First-principles data

| compound | symmetry | functional | result |
|---|---|---|---|
| Hf2 O8 Ta1 Y1 | No. 119 | DD-RSH-CAM | calculated bandgap 5.85 eV |
| S2 Se3 Te1 Zr3 | No. 1 | HSE06 | calculated bandgap 0.94 eV |
| LiCdInSe3 | Cm | r2SCAN+D4 | ε_∞ (isotropic average) 5.729; mean long-wavelength refractive index 2.393 |
| Al1 Mg2 | No. 194 | r2SCAN | formation energy per atom 0.05 eV per atom |
| NiInSn | I4/mmm | r2SCAN | density of states within about 0.2 eV of the Fermi energy 0.357 states/eV per atom |
| N1 Sc2 | No. 186 | PBEsol | density of states within about 0.2 eV of the Fermi energy 0.816 states/eV per atom |
| Sn2SiN4 | P21/m | PBEsol | bulk modulus B_0 152 GPa |
| Br1 I3 Rb2 Sn1 | No. 71 | DD-r2SCANH+SOC | calculated bandgap 1.42 eV |
| Al5 Mo1 | No. 38 | PBEsol+DMFT | largest persistent d-electron local moment in the paramagnet 0.132 Bohr magnetons; maximum instantaneous local moment of a d shell 1.735 Bohr magnetons; quasiparticle mass enhancement 1.054 |
| B4 Mo1 Si1 | No. 191 | WC | density of states within about 0.2 eV of the Fermi energy 0.491 states/eV per atom |
| Au3 Cu2 | No. 12 | rev-vdW-DF2 | density of states within about 0.4 eV of the Fermi energy 0.298 states/eV per atom |
| In1 N5 Sc2 Y2 | No. 71 | PET-OMat-S (machine-learned potential) | formation energy per atom -1.40 eV per atom |